Simulation summary

We ran ωB97M-V/SMD//B3LYP-D4 on the aqueous HO2⁻ oxidation of Si-C in Si(OH)2F-CH3, a cluster model for low-k organosilicate glass (microsolvated by 3 additional H2O, c(etchant) = 1 mol/L, oxidation in multiple steps) (remark: this method missed its lab check) and found that its Gibbs energy of the reactant complex relative to the separated reactants (25 °C) is -15.8 kJ/mol, its Gibbs energy of the first transition state relative to the separated reactants (Si-O forms, 25 °C) is 17.3 kJ/mol, its Gibbs energy of the intermediate relative to the separated reactants (adduct, 25 °C) is -8.0 kJ/mol and its Gibbs energy of the product complex relative to the separated reactants (25 °C) is -340.9 kJ/mol.